First-principles data

monoclinic LuY$_{6}$LaSi$_{8}$ [Cm, #8] by DFT (r2SCAN) -> shear sound speed (polycrystalline) 3.514 km s⁻¹, θ$_{D}$ from elastic constants 411.8 K
monoclinic ZnCdMg$_{2}$Te$_{4}$ [Cm, #8] by MACE-MPA-0 (machine-learned potential) -> shear sound speed (polycrystalline) 1.750 km s⁻¹, θ$_{D}$ from elastic constants 180.4 K
Y4Co4InGa [P4/m] by PET-OMat-S (machine-learned potential) -> shear sound speed (polycrystalline) 2.271 km s⁻¹, θ$_{D}$ from elastic constants 282.4 K
monoclinic BiSr$_{2}$SbO$_{4}$BrCl [Pm, #6] by MACE-MPA-0 (machine-learned potential) -> shear sound speed (polycrystalline) 1.831 km s⁻¹, θ$_{D}$ from elastic constants 214.8 K
monoclinic Cu$_{2}$Ni$_{3}$Co$_{2}$Ru [C2/m, #12] by SevenNet-l3i5 (machine-learned potential) -> shear sound speed (polycrystalline) 2.870 km s⁻¹, θ$_{D}$ from elastic constants 425.1 K
cubic Fe$_{4}$Si$_{3}$Ge [Im$\bar{3}$m, #229] by MACE-MPA-0 (machine-learned potential) -> shear sound speed (polycrystalline) 4.232 km s⁻¹, θ$_{D}$ from elastic constants 642.5 K
tetragonal In$_{5}$P$_{4}$As [I$\bar{4}$, #82] by DFT (PBEsol) -> shear sound speed (polycrystalline) 2.518 km s⁻¹, θ$_{D}$ from elastic constants 283.1 K
monoclinic Cd$_{11}$AlFe$_{2}$ [Cm, #8] by MACE-MPA-0 (machine-learned potential) -> shear sound speed (polycrystalline) 1.443 km s⁻¹, θ$_{D}$ from elastic constants 176.3 K
monoclinic Ni$_{2}$CoFe$_{6}$Mn$_{6}$ [Cm, #8] by MACE-MPA-0 (machine-learned potential) -> shear sound speed (polycrystalline) 2.974 km s⁻¹, θ$_{D}$ from elastic constants 443.0 K
monoclinic BiIn$_{2}$Cu$_{2}$Co$_{2}$Sb [Pm, #6] by DFT (r2SCAN) -> shear sound speed (polycrystalline) 2.105 km s⁻¹, θ$_{D}$ from elastic constants 272.1 K
monoclinic Bi$_{4}$SrBaO$_{12}$ [C2/m, #12] by SevenNet-l3i5 (machine-learned potential) -> shear sound speed (polycrystalline) 2.079 km s⁻¹, θ$_{D}$ from elastic constants 266.5 K
Ni2BiSbO8 [Imm2] by CHGNet 0.3.0 (machine-learned potential) -> shear sound speed (polycrystalline) 2.221 km s⁻¹, θ$_{D}$ from elastic constants 328.0 K
orthorhombic PdLi$_{2}$Au$_{4}$ [Immm, #71] by PET-MAD-S 1.6 (machine-learned potential) -> shear sound speed (polycrystalline) 1.382 km s⁻¹, θ$_{D}$ from elastic constants 184.2 K
triclinic Cd$_{4}$Zn$_{2}$S$_{5}$Se [P1, #1] by Stillinger-Weber (force field) -> shear sound speed (polycrystalline) 2.734 km s⁻¹, θ$_{D}$ from elastic constants 315.8 K
monoclinic Ba$_{2}$As$_{5}$P [Cm, #8] by PET-OMat-S (machine-learned potential) -> shear sound speed (polycrystalline) 1.922 km s⁻¹, θ$_{D}$ from elastic constants 208.6 K
tetragonal Tl$_{2}$Li$_{4}$ICl$_{5}$ [I$\bar{4}$2m, #121] by HISS -> shear sound speed (polycrystalline) 1.412 km s⁻¹, θ$_{D}$ from elastic constants 161.0 K
monoclinic PbSnGa$_{2}$Au$_{5}$ [Cm, #8] by PET-MAD-S 1.6 (machine-learned potential) -> shear sound speed (polycrystalline) 1.128 km s⁻¹, θ$_{D}$ from elastic constants 138.1 K
orthorhombic GaHg$_{2}$CsSe$_{4}$ [I222, #23] by DFT (PBEsol) -> shear sound speed (polycrystalline) 1.214 km s⁻¹, θ$_{D}$ from elastic constants 127.5 K
orthorhombic Ir$_{4}$V$_{2}$Ti$_{2}$ScY [C222, #21] by MACE-MPA-0 (machine-learned potential) (remark: doubtful: it relaxed to a cell whose proportions differ from the given one's by over 8%) -> shear sound speed (polycrystalline) 1.940 km s⁻¹, θ$_{D}$ from elastic constants 247.3 K
monoclinic Au$_{3}$Ag$_{2}$MgCa [C2, #5] by PET-OMAD-S (machine-learned potential) -> shear sound speed (polycrystalline) 1.630 km s⁻¹, θ$_{D}$ from elastic constants 204.8 K
RbK2Cs3S6 [Imm2, orthorhombic] by DFT (PBEsol) -> shear sound speed (polycrystalline) 1.252 km s⁻¹, θ$_{D}$ from elastic constants 125.3 K
cubic InAlSr$_{6}$O$_{2}$ [Fm$\bar{3}$m, #225] by DFT (r2SCAN) -> shear sound speed (polycrystalline) 2.269 km s⁻¹, θ$_{D}$ from elastic constants 248.2 K
cubic TaZrSrBaO$_{6}$ [F$\bar{4}$3m, #216] by SG4 -> shear sound speed (polycrystalline) 3.511 km s⁻¹, θ$_{D}$ from elastic constants 485.9 K
Ta5VFeIr [Pmm2] by DFT (r2SCAN) -> shear sound speed (polycrystalline) 2.737 km s⁻¹, θ$_{D}$ from elastic constants 360.8 K
VCo2Ge [I4/mmm] by DFT (r2SCAN) -> shear sound speed (polycrystalline) 3.251 km s⁻¹, θ$_{D}$ from elastic constants 477.1 K
monoclinic Ga$_{6}$Cd$_{3}$Zn$_{2}$LiBa$_{3}$ [C2, #5] by PET-OMAD-S (machine-learned potential) -> shear sound speed (polycrystalline) 1.845 km s⁻¹, θ$_{D}$ from elastic constants 215.1 K
tetragonal V$_{3}$Ti$_{5}$N$_{2}$ [I4/mmm, #139] by DFT (PBEsol) -> shear sound speed (polycrystalline) 4.282 km s⁻¹, θ$_{D}$ from elastic constants 602.2 K
triclinic Be$_{4}$Sn$_{4}$P$_{6}$BiSb [P1, #1] by PET-OMat-S (machine-learned potential) -> shear sound speed (polycrystalline) 2.894 km s⁻¹, θ$_{D}$ from elastic constants 339.3 K
monoclinic Zn$_{6}$HgMgSeSTe$_{6}$ [Cm, #8] by SevenNet-l3i5 (machine-learned potential) -> shear sound speed (polycrystalline) 1.825 km s⁻¹, θ$_{D}$ from elastic constants 198.3 K
Cd4SeTe2S [Pm] by PET-OMAD-S (machine-learned potential) -> shear sound speed (polycrystalline) 1.576 km s⁻¹, θ$_{D}$ from elastic constants 169.8 K
monoclinic CaSr$_{2}$Ba$_{3}$ [Pm, #6] by PET-OMAD-S (machine-learned potential) -> shear sound speed (polycrystalline) 1.238 km s⁻¹, θ$_{D}$ from elastic constants 109.2 K
rhombohedral PdPtCo$_{3}$ [R3m, #160] by DFT (PBEsol) -> shear sound speed (polycrystalline) 2.994 km s⁻¹, θ$_{D}$ from elastic constants 428.6 K